Calculated properties

When the gas-phase dissociative electron attachment e⁻ + RuOI2 → RuI2 + O⁻ is calculated with B2GP-PLYP-D3(BJ)//ωB97X-D3(BJ) (remark: not checked against measurements; a ground state's spin is unsure), the thermochemical threshold at 0 K is 3.65 eV. When the electron-induced loss of a singly charged hydrogen cation from gas-phase TaHF$_{4}$ leaving neutral TaF$_{4}$ and 2 free electrons is calculated with ωB97M-V//ωB97X-D3(BJ) (remark: not checked against measurements), the thermochemical threshold at 0 K is 16.35 eV.